clean Cu(111) surface, reaction Hf(NMe2)4 → C8H23HfN4* + H* (by C-H scission; Hf(NMe2)4 = tetrakis(dimethylamido)hafnium) at a full inhibitor layer of isopropanol (bound by iPrOH → C3H7O* + ½ H2; 3.4 per nm²), 1.48 nm² cell | rev-vdW-DF2//r2SCAN+rVV10 (remark: not checked against measurements) | transition-state energy relative to the separated reactants: 0.77 eV | activation energy from the adsorbed state: 1.24 eV | reaction energy from the separated reactants to the adsorbed products: 0.69 eV
amorphous HfO$_2$ with a surface F density of 6.7 nm⁻², reaction F* + HfCl4 → Cl* + HfFCl3, 1.19 nm² cell, gas at 10 Pa | transition-state theory on ωB97M-V//r2SCAN+rVV10 (remark: r2SCAN+rVV10 missed its lab check on sticking probabilities; includes a rearrangement of the surface; one patch of a glass that a learned potential made; the product can fall back, so it assumes a further step that takes 1 s; the saddle may be that of another motion; the slab has a lower form) | log10 of the site-normalised net rate (s⁻¹) at 150 °C, parallel reactions not considered: -2.3 | log10 of the site-normalised net rate (s⁻¹) at 250 °C, parallel reactions not considered: -0.8 | log10 of the site-normalised net rate (s⁻¹) at 350 °C, parallel reactions not considered: 2.2 | log10 of the site-normalised net rate (s⁻¹) at 450 °C, parallel reactions not considered: 3.8
TiN(111) covered by a complete O layer continuing the N sublattice, with H on one third of the O atoms, bis(tert-butylimido)bis(dimethylamido)molybdenum adsorbed, 1.62 nm² cell, gas at 10 Pa | transition-state theory on rev-vdW-DF2//r2SCAN+rVV10 (remark: not checked against measurements) | log10(equilibrium coverage) of the molecularly adsorbed species at 250 °C, as a fraction of sites and with reactions neglected: -5.3
clean W(110) surface, reaction [C5H7O2]* + WF6 → F* + [C5H7O2]WF5* at a full inhibitor layer of acetylacetone (enol) (bound by Hacac → C5H7O2* + ½ H2; 2.7 per nm²), 1.48 nm² cell | rev-vdW-DF2//r2SCAN+rVV10 (remark: not checked against measurements; the adsorbed precursor is ionized, so this holds only at about one per cell) | activation energy from the adsorbed state: 1.67 eV
a-SiO$_2$ (4.1 OH/nm²), reaction RuCpEt(CO)2 → Ru(C5H5)Et(CO)* + CO (RuCpEt(CO)2 = dicarbonyl(cyclopentadienyl)(ethyl)ruthenium) at a full inhibitor layer of bis(dimethylamino)dimethylsilane (bound by SiMe2(NMe2)2 + H* → SiC4H12N* + C2H7N; 2.1 per nm²), 1.45 nm² cell, gas at 10 Pa | transition-state theory on rev-vdW-DF2//r2SCAN+rVV10 (remark: not checked against measurements; from a constrained structure, not a true saddle; one patch of a glass that a learned potential made; the slab has a lower form; with estimated vibrations) | log10 of the site-normalised net rate (s⁻¹) at 150 °C, parallel reactions not considered: -28.3 | log10 of the site-normalised net rate (s⁻¹) at 250 °C, parallel reactions not considered: -23.1 | log10 of the site-normalised net rate (s⁻¹) at 350 °C, parallel reactions not considered: -19.5
bare Ru(0001), reaction NiCp2 → Ni(C5H5)* + C5H5* (NiCp2 = bis(cyclopentadienyl)nickel) at a full inhibitor layer of (dimethylamino)trimethylsilane (bound by SiMe3(NMe2) → SiC5H14N* + ½ H2; 1.9 per nm²), 1.57 nm² cell | rev-vdW-DF2//r2SCAN+rVV10 (remark: not checked against measurements; from a constrained structure, not a true saddle; the inhibitors move aside, over an unknown barrier; the top may be a constrained point on the way into the layer) | transition-state energy relative to the separated reactants: 0.48 eV | shift of the transition-state energy by the inhibitor, inhibited less uninhibited surface, each at its best site: 4.01 eV
Mo(110) + (2×1)-O(3-fold hollow) at θ = 1/2, tricarbonyl(trimethylenemethane)ruthenium adsorbed on a full inhibitor layer of (dimethylamino)trimethylsilane (bound by SiMe3(NMe2) → SiC3H9* + C2H6N*; 1.1 per nm²), 1.82 nm² cell | transition-state theory on r2SCAN+rVV10 (remark: not checked against measurements; with estimated vibrations) | activation energy for molecular desorption from the Arrhenius equation at 250 °C: 0.59 eV | log10 of the pre-exponential factor for molecular desorption in s⁻¹ at 250 °C: 17.6 | lg(k$_{des}$/s⁻¹), molecular desorption, T = 150 °C: 10.6 | lg(k$_{des}$/s⁻¹), molecular desorption, T = 250 °C: 11.9 | lg(k$_{des}$/s⁻¹), molecular desorption, T = 350 °C: 12.8